DFT results

1. SnHgMg6 [P4/mmm, no. 123], As(Sn), 1 in every 4 substituted: PW91 density of states within about 0.4 eV of the Fermi energy 0.361 states/eV per atom
2. PdCo [R-3m, no. 166]: GGA-PBEsol density of states within about 0.4 eV of the Fermi energy 1.189 states/eV per atom, spin polarisation near the Fermi level -69.46 %, largest on-site spin moment 1.868 μ_B; vs experimental value: PdCo (phase not stated): ordered moment 2 μB (for Co, neutron diffraction)
3. TiScN2 [P3m1, no. 156]: GGA-PBE density of states within about 0.4 eV of the Fermi energy 0.273 states/eV per atom
4. Mo3NbCN3 [P3m1, no. 156], neutral Nb(Mo) (site 1 of 3), 32-site supercell: r²SCAN (remark: doubtful: the average over energy may be far from the value at the Fermi level itself, and can even change the other way) density of states within about 0.4 eV of the Fermi energy 0.318 states/eV per atom
5. Mo3Ta2C5 [P-6m2, no. 187], O(C) (site 3 of 3), 20% O doping: DFT-LDA density of states within about 0.4 eV of the Fermi energy 0.445 states/eV per atom
6. NiPdCoFe [Pm, no. 6]: r²SCAN density of states within about 0.4 eV of the Fermi energy 0.664 states/eV per atom, spin polarisation near the Fermi level -60.13 %, largest on-site spin moment 3.020 μ_B
7. TaSiAs [P4/nmm, no. 129], Ga(Si), biaxial ε∥ = +1% on (001), doping level 1/8: GGA-PBEsol density of states within about 0.4 eV of the Fermi energy 0.249 states/eV per atom
8. Al3NPSb [Cm, no. 8]: GGA-PBEsol density of states within about 0.4 eV of the Fermi energy 0.179 states/eV per atom